DFT results

## a-Al2O3 (7.2 OH/nm²), reaction MoOF4 → MoOF3* + F* at a full inhibitor layer of aniline (bound by aniline + OH* → C6H6N* + H2O; 4.5 per nm²), 1.11 nm² supercell
rev-vdW-DF2//r2SCAN+rVV10 results
remark: not checked against measurements; in the adsorbed product the ligand only bridges to the surface; one patch of a glass that a learned potential made; the slab has a lower form
reaction energy (from the separated reactants to the adsorbed products): 0.18 eV

## SnF4 on the bare copper (111) surface, adsorbed as the whole molecule, 1.14 per square nanometre
r2SCAN+rVV10 results
remark: partly dissociated, with a bond stretched by over 18%
deformation energy of the surface: 0.11 eV
deformation energy of the adsorbate: 5.87 eV
interaction energy of the deformed adsorbate and surface: -8.64 eV
nonlocal dispersion term of the adsorption energy: -0.44 eV
zero-point energy change on adsorption: -0.03 eV
highest harmonic wavenumber of the adsorbate: 436 cm-1

## cyclo[C(CH2CH3)CH2CH2CH2CH2CH] adsorbed on Ru(0001)
rev-vdW-DF2 results
shortest bond from adsorbate H to surface Ru: 1.86 Å
shortest bond from adsorbate C to surface Ru: 2.19 Å
longest C-C bond length within the adsorbate: 1.54 Å
C-H bond length within the adsorbate: 1.17 Å

## magnesium oxide, substitutional Hf on the Mg site, charge state +2, free-carrier scattering neglected, defect concentration 1 × 10²⁰ cm⁻³, T = 300 K, RTA
HSE06 (partly with r2SCAN force constants) + T-matrix and Boltzmann transport results
remark: the same calculation in r2SCAN missed its lab check on dopants that give free carriers; the defect's scattering is probably a little low
phonon frequency (below which 50% of the heat is carried): 6.7 THz
phonon mean free path (below which 50% of the heat is carried): 21 nm

## O_i point defect near the interface of a-Al2O3 on a-InGaZn4O7, depth of 2.3 Å in amorphous Al2O3 from interface 2, 3 Al neighbor(s) in charge state 0, 3 Al neighbor(s) in charge state -2
HISS results
remark: one site in one model; a metastable level in HSE06; the defect moves or rebonds away from this site; not converged with the cell's size; the same calculation in HSE06 missed its lab check
transition level above valence band of amorphous InGaZn4O7 (0/-1): 2.51 eV
transition level above valence band of amorphous InGaZn4O7 (-1/-2): 1.92 eV

## interstitial H near the interface of SiO2 with the polar 4H-SiC faces, (0001) and (000-1), 2.4 Å into the 4H-SiC from interface 2, the C face, (000-1), of 4H-SiC against SiO2, bonded to 1 C + 1 Si at charge +1, bonded to 1 C at charge -1
HSE06 results
remark: one site in one model; this method missed its lab check
isotropic C-13 hyperfine coupling of the atom with the most spin (charge state 0): 66.2 MHz

## (010)-oriented 180° domain boundary in polar orthorhombic ZrO2, space group Pca2_1, with the tetragonal pattern reversed and the polar layers in register, which is locally Pbca, strained across the polar axis by 0% along a and +3% along b
r2SCAN results
remark: not checked against measurements
wall energy: 17.8 mJ/m²
barrier for the whole wall to move one step (with oxygen staying in its cation tetrahedron): 463.3 mJ/m²
change in polarization across the wall (with oxygen staying in its cation tetrahedron): 92.8 μC/cm²

## O_Nb in NbSi2(10-12) (Si-terminated, site depth 4.1 Å), O moves off-site on relaxation
rev-vdW-DF2 results
remark: this method missed its lab check on pure metals
substitution energy (O taken from gaseous H2O minus H2, Nb returned to solid Nb): 4.01 eV

## an isolated pair of neutral Be and Cr atoms, lowest electronic state found, spin-unrestricted
scalar-relativistic LDA results
remark: unlike r2SCAN's
net number of unpaired spins (0.125 Å apart): 2
net number of unpaired spins (0.15 Å apart): 2
net number of unpaired spins (0.2 Å apart): 2
net number of unpaired spins (0.25 Å apart): 2
net number of unpaired spins (0.3 Å apart): 2
net number of unpaired spins (0.4 Å apart): 2

## amorphous mixed oxide of indium, gallium and zinc in the atomic proportions 1:2:1, O atom (bonded to 1 In and 2 Ga; 3.52 Å from the defect) at an O vacancy (charge 0; the missing O was bonded to 1 In, 1 Ga and 1 Zn; nearest metals Ga at 1.6 Å, Zn at 1.8 Å, In at 2.0 Å, Zn at 3.4 Å and Ga at 3.5 Å)
HSE06 on r2SCAN geometries results
remark: such values missed their lab check; a learned potential made the glass
quadrupole coupling C_Q of ¹⁷O: 5.43 MHz

## amorphous In-Ga-O with In:Ga = 3:1, In atom (bonded to 6 O; 2.21 Å from the defect) at an O vacancy (charge +2; the missing O was bonded to 2 In and 2 Ga; nearest metals In at 2.2 Å, Ga at 2.4 Å, In at 2.5 Å, Ga at 2.6 Å and Ga at 3.4 Å)
HSE06 on r2SCAN geometries results
remark: such values missed their lab check, which had only other elements; a learned potential made the glass; includes a lasting rearrangement of the glass
quadrupole coupling C_Q of ¹¹⁵In: -186 MHz

## an extra Ba atom in amorphous SiO2, charge +2, Fermi level at mid-gap, mean over cells' lowest sites
r2SCAN+rVV10 on r2SCAN geometries results
remark: not checked against measurements; a learned potential made the glass
solution energy (against bulk Ba): -3.27 eV
solution energy (against a free Ba atom): -5.46 eV

## β-Si3N4(0001) with 6.0 NH2 and 6.0 NH per nm², B atom (bonded to 3 F, and to N of the surface) of intact adsorbed BF3, coverage 0.67 per nm²
r2SCAN ΔSCF on r2SCAN+rVV10 geometries results
remark: not checked against measurements
core-level B 1s binding-energy shift (relative to B bonded to 3 F in gaseous BF3): -5.26 eV
initial-state part of the B 1s shift (relative to B bonded to 3 F in gaseous BF3): -2.89 eV
final-state (screening) part of the B 1s shift (relative to B bonded to 3 F in gaseous BF3): -2.37 eV

## the gas-phase reaction Al(N(CH3)2)2(iPr-amd) → Al(CH3CH(CH3)NC(CH2)NCH(CH3)CH3)(N(CH3)2) + HN(CH3)2, iPr-amd: N,N'-diisopropylacetamidinate
ωB97M-V//PBE0-D3(BJ) results
remark: not checked against measurements
reaction enthalpy at 298 K: 229.3 kJ/mol

## a-SiO2 (4.1 OH/nm²), reaction SiMe3(NHSiMe3) → hmds* + H* (by N-H scission, opening one of the surface's Si-O bonds; SiMe3(NHSiMe3) = hexamethyldisilazane), 1.45 nm² supercell
r2SCAN+rVV10 results
remark: this method missed its lab check on barriers; one patch of a glass that a learned potential made; the adsorbed and transition states count from slightly different forms of the surface; the slab has a lower form
activation barrier (from the adsorbed state): 1.23 eV

## a-HfO2 (6.7 OH/nm²), reaction OH* + Hthd → thd* + H2O (Hthd = 2,2,6,6-tetramethyl-3,5-heptanedione (enol)), 2.39 nm² supercell
HSE06-D3(BJ)//r2SCAN+rVV10 results
remark: not checked against measurements; one patch of a glass that a learned potential made
reaction energy (from the separated reactants to the adsorbed products): -1.65 eV